Simulation summary

Formula	Space group	System	Method	Remark	Formation energy [eV]
Mg2SSe	Cm	neutral Se-on-S antisite (site 1 of 3), 36-atom cell, from the pure elements	PET-OMat-S (machine-learned potential)	-	0.35
palladium cadmium arsenide (Pd<sub>5</sub>CdAs)	P4/mmm, tetragonal	neutral Pd vacancy (VPd) (12-fold site), 28-atom cell, chemical potentials of the pure elements	GGA-PBE	doubtful: it includes the strain energy of another functional's geometry	1.01
Ag3AsO4	P-43n	neutral Xe interstitial, 32-atom cell, from the pure elements	r²SCAN	-	4.07
TaWMo5P7	P3m1	neutral Mo vacancy (site 4 of 5), 42-atom cell, from the pure elements	GGA-PBEsol	doubtful: it includes the strain energy of another functional's geometry	2.68
Pb<sub>3</sub>CdSSe<sub>3</sub>	R3m, rhombohedral	neutral Pb antisite on the Cd site (PbCd), 32-atom cell, chemical potentials of the pure elements	PET-MAD-S 1.6 (machine-learned potential)	-	0.11
TaMoCN	P-6m2, hexagonal	neutral C vacancy (VC), 32-atom cell, chemical potentials of the pure elements	GGA-PBEsol	-	1.49
HfTi2N3	I4/mmm	neutral Hf vacancy, 30-atom cell, from the pure elements	PET-OMAD-S (machine-learned potential)	-	3.40
GaAl2P2As	P1	neutral P vacancy (site 2 of 4), 24-atom cell, from the pure elements	WC	doubtful: it includes the strain energy of another functional's geometry	3.71
BiSb<sub>3</sub>Te<sub>6</sub>	Cm, monoclinic	neutral Te vacancy (VTe) (next to 1 Bi and 2 Sb), 30-atom cell, chemical potentials of the pure elements	PBE+D3(BJ)	-	1.53
ScInSi<sub>2</sub>O<sub>7</sub>	C2, monoclinic	neutral In self-interstitial (In<sub>i</sub>), 33-atom cell, chemical potentials of the pure elements	r²SCAN	doubtful	4.63
magnesium zinc sulfide (MgZn<sub>2</sub>S<sub>3</sub>)	P3m1, trigonal	neutral S vacancy (VS) (next to 4 Zn), 24-atom cell, chemical potentials of the pure elements	PBEsol+D3(BJ)	doubtful: it includes the strain energy of another functional's geometry	4.25
γ-GaSe	-	neutral Ga vacancy (VGa) (site 1 of 2), supercell size: 28 atoms, chemical potential limit: Ga-rich	MACE-MPA-0+D3(BJ) (machine-learned potential)	-	2.32